Simulation summary

| compound | symmetry | method | result |
|---|---|---|---|
| CH3KO4S | P2_1/c, No. 14 | r²SCAN+rVV10 | electron effective mass along a direction 4° from [101] 0.69 m_0; electron effective mass along b 0.75 m_0; electron effective mass along a direction 17° from [10−1] 2.2 m_0 |
| Rb3HI2 | P-3m1, No. 164 | r²SCAN+rVV10 shifted to the HSE06 gap | refractive index in the long-wavelength limit 1.69; optical permittivity ε_opt 2.85; 589 nm refractive index 1.73; double refraction at long wavelengths 0.017; Δn(589 nm) 0.019; Abbe value 24 |
| Rh2Y3 | R-3, No. 148 | DFT-r2SCAN | Y-4d N(EF) per eV per Y atom 0.62; Rh-4d N(EF) per eV per Rh atom 0.25 |
| AlNi2La2 | P4/mbm, No. 127 | DFT-r2SCAN | first-neighbor distance r(Ni–Ni) 2.56 Å; closest La–Ni contact distance 2.84 Å; closest Ni–Al contact distance 2.92 Å |
| C6H16N6NiS2 | P-1, No. 2 | DFT-HSE06 | calculated band-gap energy 3.44 eV |
| Sn2Cs2Ge2O7 | P-3m1, No. 164 | DFT-r2SCAN | n-type DOS effective mass 1.1 m_0; electron effective density of states (Nc) at 300 K 3e+19 per cm³; ΔE to next CB 1.78 eV; hole effective mass 4.2 m_0; hole DOS effective mass 9.0 m_0; effective density of states at the valence band edge at 300 K 6.8e+20 per cm³ |
| Ru3LuO9 | P2_1/m, No. 11 | DFT-r2SCAN | bulk-to-shear modulus ratio 1.67; speed of longitudinal sound waves 6.45 km/s; vt 3.72 km/s; mean sound velocity vm 4.13 km/s; Debye temperature 548 K; minimum lattice contribution to the thermal conductivity 1.5 W/(m·K) |
| Zn4Ti3Sc | P4/mmm, No. 123 | DFT-r2SCAN | N(EF) 0.33 per eV per atom |